DFT results

crystal; symmetry; system; theory; remark; result
ZnGeO2; P4/nmm; -; SevenNet-l3i5 (machine-learned potential); doubtful: it includes the strain energy of another functional's geometry; formation enthalpy -1.0 eV per atom
CoNiO4; -; 2D form; DFT-LDA; -; calculated band-gap energy 0.0 eV
rhombohedral BiMnO3; R3, rhombohedral; -; PET-OMat-S (machine-learned potential); not the ground state; volume 13 Å³ per atom
rhombohedral Ga4AlP5; R3m, rhombohedral; ε_biax = -2.25% in the (0001) plane; GFN1-xTB (tight binding); -; volume 22 Å³ per atom
trigonal InAlPSb; P3m1, trigonal; ε_biax = -2% in the (11-20) plane; rev-vdW-DF2; -; volume 27 Å³ per atom
orthorhombic InGa3P2As2; Pmm2, orthorhombic; ε_biax = +0.5% in the (001) plane; DFT (PBEsol); -; "largest As–ligand distance in the first coordination shell 2.591 Å; relative change in the (001) interplanar spacing -0.478 %"
orthorhombic MgCo2O3; Imm2, orthorhombic; -; rSCAN; not the ground state; max. atomic spin moment ms 2.443 μ_B
tetragonal TiWRuCo; P4mm, tetragonal; -; DFT (PBE); -; "density of electronic states g(E) within roughly 0.2 eV on either side of the Fermi level 0.752 states/eV per atom; Fermi velocity averaged over the Fermi surface 3.334 10⁵ m/s; spin polarization around the Fermi energy -11.49 %; max. atomic spin moment ms 0.836 μ_B; direction-averaged ωp 4.582 eV; intraband plasma frequency ωp (E ∥ ab) 4.880 eV"
rhombohedral TaNbV3Mn; R3m, rhombohedral; ε_biax = +2% in the (0001) plane; DFT (PBE); -; "density of electronic states g(E) within roughly 0.2 eV on either side of the Fermi level 0.534 states/eV per atom; energy relative to the unstrained structure 9.662 meV atom⁻¹; mean in-plane stress σ∥ (positive = tensile) 5.266 GPa"
Ga5AlAs6; P31m; -; DFT (PBE); doubtful: it includes the strain energy of another functional's geometry; formation enthalpy -0.3 eV per atom
Ba2TiRuO6; Amm2; +1.5% biaxial strain in the (001) plane; r2SCAN meta-GGA; -; spin polarization around the Fermi energy -84.48 %
rhombohedral Sr4ZrO6; R-3c, rhombohedral; -; SevenNet-l3i5 (machine-learned potential); -; "G_VRH 44.08 GPa; Young's modulus (Voigt–Reuss–Hill average) 112.8 GPa; C11 127.8 GPa; C12 60.83 GPa; C13 47.15 GPa; C33 211.8 GPa"